Simulation summary

Calculations on the point defect W$_\text{Ga}$ in β-gallium oxide (space group C2/m) (charge +1, spin 1, on the Ga site with 6 O at a mean 2.00 Å, about C1 symmetry, nucleus: Ga with 4 O at 1.83 to 1.85 Å, 3.38 Å from the atom with the most spin) with PBEsol on HSE06 geometries yield a ⁶⁹Ga quadrupolar coupling constant C$_Q$ of 15.4 MHz and a N↑ − N↓ in the atom's Voronoi cell of 0.009 electrons.
Calculations on Mg on Ga's site next to Zn on Ga's site in wurtzite GaN (space group P63mc) (charge 0, spin 1, about Cs symmetry, nucleus: Ga with 4 N at 1.92 to 1.95 Å, 1.92 Å from the atom with the most spin, mean of 2 alike) with r2SCAN on HSE06 geometries (remark: probably depends on the cell's size) yield a ⁶⁹Ga quadrupolar coupling constant C$_Q$ of 5.08 MHz and a N↑ − N↓ in the atom's Voronoi cell of -0.005 electrons.